When cleavage along a (111) plane doped with Y at Ir sites in Ir [Fm-3m] (Y areal density 3.91 nm⁻², i.e. 1 per 4 in-plane primitive cells, uncharged cell, interlayer spacing 2.22 Å at the cut) is calculated with RPBE on rescaled r²SCAN geometries (remark: the same calculation in r2SCAN missed its lab check), the change in relaxed work of separation per Y atom (bulk-to-surface segregation energy, negative if embrittling) is -1.62 eV and the relative change in relaxed cleavage energy compared with the pristine crystal is -23.9 %.